Simulation summary

* cubic MgNiRuIn (F-43m): r2SCAN meta-GGA average Bader volume of Mg 5.2 Å3, average Bader volume of Ni 16.1 Å3, average Bader volume of Ru 21.9 Å3, average Bader volume of In 16.9 Å3
* LaYPtAg (F-43m): r2SCAN meta-GGA average Bader volume of La 21.6 Å3, average Bader volume of Y 16.5 Å3, average Bader volume of Pt 32.1 Å3, average Bader volume of Ag 26.2 Å3
* tetragonal Ba7Bi3O2 (I4/mmm): r2SCAN+rVV10 average Bader volume of Ba 29.5 Å3, average Bader volume of Bi 59.2 Å3, average Bader volume of O 16.6 Å3
* rhombohedral La8IrAs3Te4 (R-3m): r2SCAN+rVV10 average Bader volume of La 23.6 Å3, average Bader volume of Ir 36.2 Å3, average Bader volume of As 35.7 Å3, average Bader volume of Te 42.8 Å3
* tetragonal Ca2Pd4GeSb3 (P-4m2): r2SCAN meta-GGA average Bader volume of Ca 14.9 Å3, average Bader volume of Pd 22.2 Å3, average Bader volume of Ge 20.4 Å3, average Bader volume of Sb 25.7 Å3
* cubic Cs3TeF (Pm-3m): r2SCAN+rVV10 average Bader volume of Cs 37.5 Å3, average Bader volume of Te 64.5 Å3, average Bader volume of F 15.6 Å3
* orthorhombic ordered SrSn0.25Si0.75 (Pmm2): r2SCAN meta-GGA average Bader volume of Sr 21.7 Å3, average Bader volume of Sn 40.9 Å3, average Bader volume of Si 36.1 Å3
* orthorhombic YVSb3 (Pbcm): r2SCAN meta-GGA average Bader volume of Y 16.6 Å3, average Bader volume of V 12.7 Å3, average Bader volume of Sb 30.7 Å3
* orthorhombic Li5SbS4 (Immm): r2SCAN meta-GGA average Bader volume of Li 3.8 Å3, average Bader volume of Sb 19.7 Å3, average Bader volume of S 36.7 Å3
* orthorhombic Sr4SnSbO (Cmcm): r2SCAN+rVV10 average Bader volume of Sr 20.8 Å3, average Bader volume of Sn 57.7 Å3, average Bader volume of Sb 56.5 Å3, average Bader volume of O 17.3 Å3
* MgNb4S8 (P63/mmc): r2SCAN meta-GGA average Bader volume of Mg 5.7 Å3, average Bader volume of Nb 13.0 Å3, average Bader volume of S 24.2 Å3
* monoclinic Sc5NbN6 (C2/m): r2SCAN meta-GGA average Bader volume of Sc 8.7 Å3, average Bader volume of Nb 10.8 Å3, average Bader volume of N 13.2 Å3
* monoclinic CoFeSe4 (P2/m): r2SCAN+rVV10 average Bader volume of Co 10.2 Å3, average Bader volume of Fe 10.3 Å3, average Bader volume of Se 22.7 Å3
* orthorhombic MnPd2Te2 (Ibam): r2SCAN meta-GGA average Bader volume of Mn 12.0 Å3, average Bader volume of Pd 19.4 Å3, average Bader volume of Te 26.4 Å3
* monoclinic K2Ru(NO)(NO2)2Cl3 (P2_1/m): r2SCAN meta-GGA average Bader volume of K 21.1 Å3, average Bader volume of Ru 12.2 Å3, average Bader volume of N 8.7 Å3, average Bader volume of Cl 32.7 Å3, average Bader volume of O 16.2 Å3
* monoclinic Y4SiSe2S (P2/m): r2SCAN meta-GGA average Bader volume of Y 15.9 Å3, average Bader volume of Si 33.0 Å3, average Bader volume of Se 32.2 Å3, average Bader volume of S 28.4 Å3